DFT results

Formula  Symmetry  Method  Result
tantalum molybdenum nitride (Ta$_{3}$Mo$_{3}$N$_{4}$)  No. 99  r²SCAN  compression modulus 331 GPa
strontium lutetium scandium oxide (Sr$_{3}$LuScO$_{6}$)  No. 5  r²SCAN  magnetization M 0.0 μB/atom